r2SCAN predicts that Ir-193 Mossbauer data on Al9Ir2La [I41/amd] has an iridium quadrupole splitting Δ of 1.97 mm/s, a principal component of the electric field gradient at the iridium site of 11.8 ×10²¹ V/m² and a quadrupole asymmetry parameter for iridium of 0.72. r2SCAN with HSE06 band edges gives an iron interstitial (Fe(i)) in ferroelectric orthorhombic zirconium(IV) oxide (in the growth that favours it most) (remark: further charges may be stable) a formation energy at the VBM for charge state +1 of 0.23 eV. r2SCAN+rVV10 with HSE06 band edges gives gallium replacing germanium (GaGe) in ordered Sn0.125Ge0.875Te [R3m] (site 9b at 0.17 0.83 0.33) a (0/-1) defect level above the top of the valence band of 0.00 eV and a (0/-1) defect level below the bottom of the conduction band of 0.55 eV. r2SCAN with HSE06 band edges gives F on Se's site in YScO2Se [P21/m] a lattice reorganization energy λ (h⁺ capture, initial q = 0) of 0.59 eV, a mean phonon energy Eph for capture of a hole by the 0 charge state of 53 meV, a S (Huang–Rhys, lower bound) for h⁺ capture at q = 0 of 11.1, a classical barrier ΔEb for non-radiative hole capture in the 0 charge state of 1.69 eV, a photoluminescence peak energy for radiative recombination of a valence-band hole with the defect in charge state 0 of 1.99 eV and an emission bandwidth at 300 K for hole capture by a center of charge 0 of 0.47 eV. r2SCAN predicts that the 193Ir Mössbauer spectrum of NbVIrPt [Pmmm] has an iridium quadrupole splitting Δ of -0.72 mm/s, a principal component of the electric field gradient at the iridium site of -4.69 ×10²¹ V/m² and a quadrupole asymmetry parameter for iridium of 0.02. r2SCAN gives Ir-193 Mossbauer data on IrSi2Sr [Cmcm] an iridium quadrupole splitting Δ of 2.16 mm/s, a principal component of the electric field gradient at the iridium site of 12.7 ×10²¹ V/m² and a quadrupole asymmetry parameter for iridium of 0.81. r2SCAN+rVV10 gives CoCsS3U [Cmcm] a net magnetic moment μ of 0.00 Bohr magnetons per atom. r2SCAN predicts that the InGaP2(001)/Ag interface has an interface energy per unit area of 0.80 J m⁻². r2SCAN predicts that Cl2I2Ru [Cmmm] has a spin-wave stiffness of 169 meV Å² and an exchange stiffness of 0.37 pJ/m. r2SCAN with HSE06 band edges predicts that Ni on W's site in WMoO6 [Amm2] (in the growth that favours it most) has a ΔHf (EF = E_VBM + Eg/2) of 4.50 eV. r2SCAN+rVV10 gives Rh(111)/α-silicon nitride-structured Si3N4(10−10) (remark: this method failed its lab check) a work of separation of 2.35 J m⁻², a metal–substrate work of adhesion Wa (not exceeding 2σ_metal) of 2.35 J m⁻² and a θc of 97 deg. r2SCAN gives FePd8Pt2 [C2/m] a principal component of the electric field gradient at the platinum site of -3.40 ×10²¹ V/m² and a quadrupole asymmetry parameter for platinum of 0.08. r2SCAN+SOC predicts that CoFeIr [I4mm] has a mL(Fe) with spins along the c direction of 0.072 μ_B, a mL(Co) with spins along the c direction of 0.043 μ_B, a mL(Ir) with spins along the c direction of 0.124 μ_B, an orbital moment per Fe atom (M ∥ a) of 0.080 μ_B, an orbital moment per Co atom (M ∥ a) of 0.060 μ_B and an orbital moment per Ir atom (M ∥ a) of 0.137 μ_B. r2SCAN+SOC predicts that electrons in Pb5I2F8 [R3m] has a peak thermoelectric power factor per relaxation time at 300 K of 8.2 ×10¹⁰ W/(m K² s), a peak thermoelectric power factor per relaxation time at 600 K of 9.9 ×10¹⁰ W/(m K² s) and a peak thermoelectric power factor per relaxation time at 900 K of 11 ×10¹⁰ W/(m K² s). r2SCAN+rVV10 gives Bi2O2Te(103) deposited on InP(110) an interface dipole of -0.47 eV. r2SCAN+U predicts that KPbFeOF6 [P21/m] has an O–O nearest-neighbor distance of 1.21 Å, a dNN(Fe–F) of 1.88 Å, a dNN(Pb–F) of 2.42 Å and a dNN(K–F) of 2.77 Å.